zinc-blende CdTe, cadmium-site germanium (GeCd), charge +2, atom: Cd with 4 Te at 2.81 to 2.98 Å, 4.7 Å from the defect by r²SCAN -> Bader charge of Cd (ground state) 0.60 e, change in the Bader charge of Cd (from the perfect crystal) 0.00 e